LiVO2(IO3)2 in P21/c, monoclinic by DFT (r2SCAN) => computed minimum direct band gap 3.11 eV, computed band gap with SOC 3.04 eV
La3Ni2Ag2Si4 in Immm, orthorhombic by DFT (r2SCAN) => R(450 nm) 40 %, R(550 nm) 43 %, R(633 nm) 40 %, R(650 nm) 40 %